First-principles data

InBP2 in P-4m2, No. 115 by RPBE+D3 → lowest q = 0 optical phonon frequency ν_opt (minus sign if imaginary) 114.3 cm-1
Na2LuAgI6 in Fm-3m by PET-OMAD-S+D3(BJ) (machine-learned potential) → lowest q = 0 optical phonon frequency ν_opt (minus sign if imaginary) -55.61 cm-1
wurtzite InSb in P63mc by PBE → lowest q = 0 optical phonon frequency ν_opt (minus sign if imaginary) 30.18 cm-1
AlOCl in Pmmn, No. 59, +1% uniaxial strain along [100] by MACE-MPA-0+D3(BJ) (machine-learned potential) → lowest q = 0 optical phonon frequency ν_opt (minus sign if imaginary) 112.4 cm-1
InTaO4 in P-4m2, No. 115 by PBEsol → lowest q = 0 optical phonon frequency ν_opt (minus sign if imaginary) -66.31 cm-1
Ca2ZrPbO6 in P4/mmm, No. 123 by SevenNet-l3i5 (machine-learned potential) → lowest q = 0 optical phonon frequency ν_opt (minus sign if imaginary) -225.4 cm-1
Ti2N in R-3m, No. 166 by PET-OMAD-S (machine-learned potential) → lowest q = 0 optical phonon frequency ν_opt (minus sign if imaginary) 235.7 cm-1
C in Fd-3m, No. 227, -1% uniaxial strain along [001] by LCBOP (force field) → lowest q = 0 optical phonon frequency ν_opt (minus sign if imaginary) 1049 cm-1